HfSiO4 in I41/amd, N on O's site, net spin 2 μB at charge +3 and 1 μB at charge +2, in a metastable form at charge +2 | HISS (remark: one charge is never the lowest (negative U); the same atoms are lower as another defect; the spin is unsure; such values missed their lab check) | Franck–Condon energy EFC in final charge state +3, from the ground-state geometry of initial charge state +2: 1.81 eV | electron–phonon coupling strength (Huang–Rhys factor) in charge state +3, from the geometry of charge state +2: 63 | effective mode energy in charge state +3, one-dimensional +3/+2 configuration coordinate: 25 meV | Franck–Condon energy EFC in final charge state +2, from the ground-state geometry of initial charge state +3: 2.14 eV | electron–phonon coupling strength (Huang–Rhys factor) in charge state +2, from the geometry of charge state +3: 51 | effective mode energy in charge state +2, one-dimensional +3/+2 configuration coordinate: 39 meV
(0001) surface of 4H-SiC with every top-layer Si capped by a single H, recoil ejection of SiH from the surface, kick 25° from the outward normal at a random open azimuth to the group SiH as a whole, which has 3 Si-C bonds to the surface and whose Si lies 1.49 Å below the highest atom, 0.98 nm² cell at 0 K, one trajectory after a recoil of 14.91 eV | r2SCAN molecular dynamics | atomic-sphere magnetic moment of the SiH group at t = 6.51 fs: 0.00 μB | atomic-sphere magnetic moment of the SiH group at t = 12.6 fs: 0.00 μB | atomic-sphere magnetic moment of the SiH group at t = 21.88 fs: 0.01 μB | atomic-sphere magnetic moment of the SiH group at t = 32.69 fs: 0.00 μB | atomic-sphere magnetic moment of the SiH group at t = 47.35 fs: 0.00 μB | atomic-sphere magnetic moment of the SiH group at t = 64.85 fs: 0.20 μB
hydroxylated wurtzite ZnO(10-10) with 3.0 terminal OH, 3.0 bridging OH and 3.0 H2O per nm², reaction O-H* + SiH2(NEt2)2 → O-SiH2(NEt2)* + HNEt2 (first ligand exchange), 1.34 nm² cell | HSE06-D3(BJ)//r2SCAN+rVV10 (remark: not checked against measurements; the by-product is still bonded) | product-complex energy relative to the separated reactants (products adsorbed, not yet desorbed): -0.65 eV | desorption energy of the volatile product: 0.83 eV
indium gallium oxide (amorphous, 1 In per 5 Ga), In atom (bonded to 6 O; 3.52 Å from the defect) at an O vacancy holding one H (charge -1; as H on metal; the missing O was bonded to 3 Ga; nearest metals Ga at 2.0 Å, Ga at 2.2 Å, Ga at 2.2 Å, Ga at 3.4 Å and In at 3.5 Å) | LAK on r2SCAN geometries (remark: such values missed their lab check, which had only other elements; a learned potential made the glass; it may ionize in a larger cell; metals trap two of the electrons, and in HSE06 such forms are almost never as stable as charge +1) | ¹¹⁵In nuclear quadrupole coupling constant (C_Q): 139 MHz